Computed values

formula & space group & system & theory & remark & result \\
\hline
Ba$_{2}$IrO$_{4}$ & I4/mmm & under uniaxial strain of -1.5% in the [110] direction, other dimensions fixed & r²SCAN & without LO-TO splitting & ω$_{max}$(Γ) 592 1/cm \\
GaSc$_{4}$InN$_{6}$ & P3m1 & - & r²SCAN & - & CBM effective mass 0.38 m_e \\